Computed values

[DFT-r2SCAN] CoZrScSi2 (space group C2/m): formation energy from the elements = -0.86 eV/atom